Calculated properties

[ωB97M-V/SMD//B3LYP-D4 with no outer waters] aqueous conversion of [Ba(C4H4O6)(OH)(H2O)5]⁻ (distorted dodecahedral, singlet, ligand bound by 2 carboxyl O, protonated at alcohol O ×2) to [Ba(C4H4O6)(OH)(H2O)4]⁻ (capped trigonal prismatic, singlet, ligand bound by 2 carboxyl O, protonated at alcohol O ×2), balanced by liquid water; ligand, in any protonation state: L-tartrate (remark: not checked against measurements): standard ΔG at 25 °C = 2.0 kJ/mol
[ωB97M-V/SMD//B3LYP-D4 with no outer waters] aqueous conversion of [Hg(C2H3N3)2(H2O)3]²⁺ (distorted square pyramidal, singlet, ligand bound by 2 ring N, protonated at ring N ×2) to [Hg(C2H3N3)2(H2O)2]²⁺ (seesaw, singlet, ligand bound by 2 ring N, protonated at ring N ×2), balanced by liquid water; ligand, in any protonation state: 1,2,4-triazole (remark: not checked against measurements; a structure keeps a stray imaginary mode): standard ΔG at 25 °C = -12.5 kJ/mol
[ωB97M-V/SMD//B3LYP-D4 with 12 explicit outer waters and a learned potential's vibrations] aqueous conversion of [Pb(C4H3O6)(H2O)2]⁻ (square pyramidal, singlet, ligand bound by 1 alcohol O, 1 alcohol OH and 1 carboxyl O, protonated at coordinated alcohol O) to [Pb(C4H3O6)(H2O)2]⁻ (square pyramidal, singlet, ligand bound by 1 alcohol O and 2 carboxyl O, protonated at alcohol O), ligand, in any protonation state: L-tartrate (remark: not checked against measurements; unsure by about 10 kJ/mol): standard ΔG at 25 °C = 4.0 kJ/mol
[PBE0-D3(BJ)/SMD//B3LYP-D4 with no outer waters] the aqueous conversion of [Pb(CH2N5)(OH)(H2O)3] (roughly square pyramidal, singlet, ligand bound by 1 ring N) to [Pb(CH2N5)(OH)(H2O)2] (seesaw, singlet, ligand bound by 1 ring N), balanced by liquid water; ligand, in any protonation state: 5-aminotetrazolate (remark: not checked against measurements): standard ΔG at 25 °C = -10.8 kJ/mol
[ωB97M-V/SMD//B3LYP-D4 with 12 explicit outer waters and a learned potential's vibrations] the aqueous conversion of [Au(C2H7NO)2(H2O)]³⁺ (square planar, singlet, ligand bound by 1 alcohol OH and 2 amine N, protonated at alcohol O and coordinated alcohol O) to [Au(C2H7NO)2(H2O)2]³⁺ (square planar, singlet, ligand bound by 2 amine N, protonated at alcohol O ×2), balanced by liquid water; ligand, in any protonation state: ethanolamine (remark: not checked against measurements; unsure by about 10 kJ/mol): standard ΔG at 25 °C = 9.0 kJ/mol
[PBE0-D3(BJ)/SMD//B3LYP-D4 with no outer waters] aqueous conversion of [ReO3(C2H4NO2)(H2O)] (distorted octahedral, singlet, ligand bound by 1 amine N and 1 carboxyl O) to [ReO3(C2H4NO2)] (trigonal bipyramidal, singlet, ligand bound by 1 amine N and 1 carboxyl O), balanced by liquid water; ligand, in any protonation state: glycinate (remark: not checked against measurements): standard ΔG at 25 °C = 8.8 kJ/mol
[PBE0-D3(BJ)/SMD//B3LYP-D4 with no outer waters] aqueous conversion of [Ni(NH3)2(H2O)4]³⁺ (octahedral, doublet) to [Ni(NH3)2(H2O)4]³⁺ (octahedral, quartet) (remark: not checked against measurements): standard ΔG at 25 °C = 73.5 kJ/mol
[ωB97M-V/SMD//B3LYP-D4 with 12 explicit outer waters and a learned potential's vibrations] the aqueous conversion of [TaO(C2H4NO2)(OH)4]²⁻ (octahedral, singlet, ligand bound by 1 amine N) to [TaO(C2H4NO2)(OH)4]²⁻ (octahedral, singlet, ligand bound by 1 carboxyl O), ligand, in any protonation state: glycinate (remark: not checked against measurements; unsure by about 10 kJ/mol): standard ΔG at 25 °C = 0.0 kJ/mol
[ωB97M-V/SMD//B3LYP-D4 with 12 explicit outer waters and a learned potential's vibrations] the aqueous conversion of [Sn(CH2N5)(OH)(H2O)2] (seesaw, singlet, ligand bound by 1 ring N) to [Sn(CH3N5)(OH)2] (trigonal pyramidal, singlet, ligand bound by 1 ring N, protonated at ring N), balanced by liquid water; ligand, in any protonation state: 5-aminotetrazolate (remark: not checked against measurements; unsure by about 10 kJ/mol): standard ΔG at 25 °C = 10.0 kJ/mol
[PBE0-D3(BJ)/SMD//B3LYP-D4 with no outer waters] aqueous conversion of [Zn(C6H8N3O2)(H2O)3]⁺ (octahedral, singlet, ligand bound by 1 amine N, 1 carboxyl O and 1 ring N, protonated at ring N) to [Zn(C6H8N3O2)(H2O)2]⁺ (square pyramidal, singlet, ligand bound by 1 amine N, 1 carboxyl O and 1 ring N, protonated at ring N), balanced by liquid water; ligand, in any protonation state: L-histidinate (remark: not checked against measurements): standard ΔG at 25 °C = -1.6 kJ/mol
[LC-ωPBE-D3(BJ)/SMD//B3LYP-D4 with no outer waters] the aqueous conversion of [Sc(C2O4)2(H2O)3]⁻ (pentagonal bipyramidal, singlet, ligand bound by 4 carboxyl O) to [Sc(C2O4)2(H2O)2]⁻ (octahedral, singlet, ligand bound by 4 carboxyl O), balanced by liquid water; ligand, in any protonation state: oxalate (remark: not checked against measurements): standard ΔG at 25 °C = -3.9 kJ/mol
[ωB97M-V/SMD//B3LYP-D4 with 12 explicit outer waters and a learned potential's vibrations] aqueous conversion of [Fe(C10H12N2O8)]²⁻ (octahedral, quintet, ligand bound by 2 amine N and 4 carboxyl O) to [Fe(C10H12N2O8)(H2O)]²⁻ (pentagonal bipyramidal, quintet, ligand bound by 2 amine N and 4 carboxyl O), balanced by liquid water; ligand, in any protonation state: ethylenediaminetetraacetate (remark: not checked against measurements; unsure by about 10 kJ/mol): standard ΔG at 25 °C = 5.0 kJ/mol
[ωB97M-V/SMD//B3LYP-D4 with no outer waters] aqueous conversion of [As(C2H4NO2)(OH)3]⁻ (seesaw, singlet, ligand bound by 1 amine N) to [AsO(C2H4NO2)(OH)]⁻ (trigonal pyramidal, singlet, ligand bound by 1 amine N), balanced by liquid water; ligand, in any protonation state: glycinate (remark: not checked against measurements): standard ΔG at 25 °C = 10.7 kJ/mol
[LC-ωPBE-D3(BJ)/SMD//B3LYP-D4 with no outer waters] aqueous conversion of [Ni(C6H18N4)(H2O)2]²⁺ (octahedral, triplet, ligand bound by 4 amine N) to [Ni(C6H18N4)(H2O)]²⁺ (square pyramidal, triplet, ligand bound by 4 amine N), balanced by liquid water; ligand, in any protonation state: triethylenetetramine (remark: not checked against measurements): standard ΔG at 25 °C = 2.4 kJ/mol
[ωB97M-V/SMD//B3LYP-D4 with no outer waters] aqueous conversion of [Y(SO4)2(H2O)7]⁻ (capped square antiprismatic, singlet, ligand bound by 2 sulfuryl O) to [Y(SO4)2(H2O)5]⁻ (capped trigonal prismatic, singlet, ligand bound by 2 sulfuryl O), balanced by liquid water; ligand, in any protonation state: sulfate (remark: not checked against measurements): standard ΔG at 25 °C = -10.9 kJ/mol
[PBE0-D3(BJ)/SMD//B3LYP-D4 with no outer waters] the aqueous conversion of [WOF(OH)3]⁻ (distorted trigonal bipyramidal, doublet) to [WOF(OH)3(H2O)]⁻ (octahedral, doublet), balanced by liquid water (remark: not checked against measurements): standard ΔG at 25 °C = 13.1 kJ/mol
[ωB97M-V/SMD//B3LYP-D4 with no outer waters] aqueous conversion of [Mn(C4H4O6)(H2O)4]⁺ (octahedral, quintet, ligand bound by 1 alcohol O and 1 carboxyl O, protonated at alcohol O and carboxyl O) to [Mn(C4H5O6)(OH)(H2O)4]⁺ (octahedral, quintet, ligand bound by 1 carboxyl O, protonated at alcohol O ×2 and carboxyl O), balanced by liquid water; ligand, in any protonation state: L-tartrate (remark: not checked against measurements): standard ΔG at 25 °C = 27.5 kJ/mol
[ωB97M-V/SMD//B3LYP-D4 with 12 explicit outer waters and a learned potential's vibrations] the aqueous conversion of [VCl2(OH)2(H2O)2]⁻ (octahedral, triplet) to [VCl2(OH)2(H2O)]⁻ (trigonal bipyramidal, triplet), balanced by liquid water (remark: not checked against measurements; unsure by about 10 kJ/mol): standard ΔG at 25 °C = 13.0 kJ/mol
[PBE0-D3(BJ)/SMD//B3LYP-D4 with no outer waters] aqueous conversion of [La(C2O4)2(H2O)4]⁻ (dodecahedral, singlet, ligand bound by 4 carboxyl O) to [La(C2O4)2(H2O)3]⁻ (pentagonal bipyramidal, singlet, ligand bound by 4 carboxyl O), balanced by liquid water; ligand, in any protonation state: oxalate (remark: not checked against measurements): standard ΔG at 25 °C = 0.1 kJ/mol
[PBE0-D3(BJ)/SMD//B3LYP-D4 with no outer waters] aqueous conversion of [Cu(NO3)3(H2O)2]⁻ (square pyramidal, doublet, ligand bound by 3 O) to [Cu(NO3)3(H2O)]⁻ (octahedral, doublet, ligand bound by 5 O), balanced by liquid water; ligand, in any protonation state: nitrate (remark: not checked against measurements): standard ΔG at 25 °C = -0.6 kJ/mol
[PBE0-D3(BJ)/SMD//B3LYP-D4 with no outer waters] aqueous conversion of [MoO(C2O4)(OH)(H2O)2] (distorted octahedral, doublet, ligand bound by 2 carboxyl O) to [MoO(C2HO4)(OH)2(H2O)2] (octahedral, doublet, ligand bound by 1 carboxyl O, protonated at carboxyl O), balanced by liquid water; ligand, in any protonation state: oxalate (remark: not checked against measurements): standard ΔG at 25 °C = 27.4 kJ/mol
[PBE0-D3(BJ)/SMD//B3LYP-D4 with no outer waters] aqueous conversion of [RuO2(C2O4)(H2O)] (trigonal bipyramidal, triplet, ligand bound by 2 carboxyl O) to [RuO(C2O4)(OH)2] (square pyramidal, singlet, ligand bound by 2 carboxyl O), balanced by liquid water; ligand, in any protonation state: oxalate (remark: not checked against measurements): standard ΔG at 25 °C = -5.3 kJ/mol
[PBE0-D3(BJ)/SMD//B3LYP-D4 with no outer waters] aqueous conversion of [VO(C3H3O4)(C3H4O4)(OH)]⁺ (distorted octahedral, singlet, ligand bound by 4 carboxyl O, protonated at carboxyl O ×3) to [VO(C3H3O4)(C3H4O4)(OH)(H2O)]⁺ (octahedral, singlet, ligand bound by 3 carboxyl O, protonated at carboxyl O ×3), balanced by liquid water; ligand, in any protonation state: malonate (remark: not checked against measurements): standard ΔG at 25 °C = 17.7 kJ/mol
[LC-ωPBE-D3(BJ)/SMD//B3LYP-D4 with no outer waters] aqueous conversion of [Fe(C2H7NO)(OH)(H2O)2]⁺ (distorted trigonal bipyramidal, quintet, ligand bound by 1 alcohol OH and 1 amine N, protonated at coordinated alcohol O) to [Fe(C2H7NO)(OH)(H2O)3]⁺ (trigonal bipyramidal, quintet, ligand bound by 1 amine N, protonated at alcohol O), balanced by liquid water; ligand, in any protonation state: ethanolamine (remark: not checked against measurements): standard ΔG at 25 °C = 16.8 kJ/mol